Simulation summary

orthorhombic BaSrCdAs2 in Cmc21 / r2SCAN+D3(BJ)-ATM / energy of formation: -1.19 eV per atom
B19 WIr, -0.75% biaxial strain in the (010) plane / DFT (PBEsol) / lowest optical phonon at the zone centre (negative if imaginary): 104.2 cm⁻¹
monoclinic Sc4InGaN6 in P2/m / DFT (PBEsol) / bulk modulus: 208 GPa
orthorhombic VWRhPt in Pmmm / HSE12s / calculated band gap: 0.00 eV
tetragonal Cs3RbS2 in P-4m2, at 1.5 GPa / MS2 / calculated smallest direct gap: 2.589 eV
cubic RuAu3 in Pm-3m / DFT-LDA (remark: doubtful) / density of states within about 0.2 eV of the Fermi level: 1.403 states/eV per atom
triclinic Cu2GaAlS3Se in P1 / hybrid DFT (HSE06) / energy of formation: -0.82 eV per atom
orthorhombic Al2NP in Pmn21, +1.5% biaxial strain in the (001) plane / TPSS / volume: 15.1 Å³ per atom
tetragonal SrAgCuGe2 in I-4m2 / revTPSS / volume: 19.2 Å³ per atom
cubic YAu2Al in Fm-3m / DFT (PBEsol) (remark: without LO-TO splitting) / top optical phonon: 198 cm⁻¹
trigonal BaHfV2O8 in P-3m1, +1% biaxial strain in the (10-10) plane / hybrid DFT (HSE06) / calculated band gap: 4.55 eV
Cu2ZnCl4 in I-42m / DFT (PBEsol) / lowest optical phonon at the zone centre (negative if imaginary): 58.14 cm⁻¹ / mean electronic relative permittivity: 4.125 / long-wavelength refractive index (mean over directions): 2.031
tetragonal NaHgPS4 in I-4 / PET-MAD-S 1.6+D3(BJ) (machine-learned potential) / volume: 26.2 Å³ per atom
cubic Mg3Y in Pm-3m / DFT (r2SCAN) / lowest optical phonon at the zone centre (negative if imaginary): 160.7 cm⁻¹
NaAg3Li2Sb2 in P3m1 / DFT (PBEsol) / calculated band gap: 0.00 eV
orthorhombic La2PtZn in Amm2 / hybrid DFT (HSE06) / energy of formation: -0.79 eV per atom